Calculated properties

Crystal & Space group & Case & Functional & Average distance between the defect Si atom and 6 neighboring O atoms [Å] \\
\hline
rhombohedral LaAlO3 & R-3c & Hf on Al's site next to Si on Al's site, charge +2, C1 symmetry & HSE06 at r2SCAN's lattice & 1.805 \\